{"formula": "double perovskite Sr2CdWO6", "sg": "P2_1/c, No. 14", "case": "at 300 K", "xc": "r²SCAN", "size of cubic forces relative to harmonic forces in per cent for classical thermal motion": 16, "percent of heat-carrying phonon scattering due to four-phonon processes": 10, "coherence contribution to lattice thermal conductivity in percent": 18}